First-principles data

PbSnI6 (R3), -0.8% uniaxial strain along [11-20] by rev-vdW-DF2 → mean electron effective mass 0.85 m_e
GeF2 (P212121) by PBE → mean electron effective mass 0.96 m_e
GaAl5As6 (Pmm2), -3% biaxial strain in the (001) plane by PBE+D4 → mean electron effective mass 0.34 m_e
GeSSe (C2), C2 order by GLLB-SC → mean electron effective mass 0.65 m_e
Cd3In2GeO8 (Cm) by PBEsol (remark: doubtful: the gap is so narrow that the bands may be inverted) → mean electron effective mass 0.14 m_e
ZnAl2O4 spinel (Fd-3m), +3% biaxial strain in the (001) plane by revPBE → mean electron effective mass 0.33 m_e
ordered InGa0.5Al0.5O3 (P-6m2), -0.75% biaxial strain in the (0001) plane by WC → mean electron effective mass 0.24 m_e
Hf2TiSnS8, two-dimensional structure by PBEsol (remark: doubtful: the differences between the cells may be largely numerical noise or rounding) → mean electron effective mass 0.34 m_e
Mg5Sn2O7 (C2/m) by r2SCAN → mean electron effective mass 0.39 m_e
ordered Hf0.25Zr0.5Ti0.25O2 (Pm), +3% biaxial strain in the (001) plane by PBE → mean electron effective mass 1.21 m_e
perovskite MgGeO3 (Pnma), +1% biaxial strain in the (001) plane, other dimensions held by LAK → mean electron effective mass 0.39 m_e
ordered Ba0.5Sr0.5TiO3 (Cm), +4.5% shear strain between [100] and [010] by PBEsol → mean electron effective mass 0.62 m_e